Calculated properties

Calculations on a neutral Sc monovacancy (V_Sc) in Sc2CaSiN4 (space group Cmcm, orthorhombic) (relative to the pure elements, supercell of 48 atoms) with MACE-MPA-0 (machine-learned potential) yield a formation enthalpy of 6.54 eV.
With LDA, we obtain for the (110) surface plane of ZnCaBa (space group I4mm, tetragonal) (slab thickness = 13.6 Å) a surface energy σ of 0.77 J m⁻².
With PBEsol, we obtain for the (101) surface of Hf4AlP (space group P4/mcc) (4.1 Å film) a surface energy σ of 2.03 J m⁻².
Calculations on PdPbBa2O4 (space group I4/mmm, tetragonal) with mBJ yield a reflectance at 589 nm of 35.95 %, a real refractive index (589 nm) of 3.566, an imaginary refractive index (589 nm) of 1.192, a real refractive index (193 nm) of 1.866 and an imaginary refractive index (193 nm) of 0.719.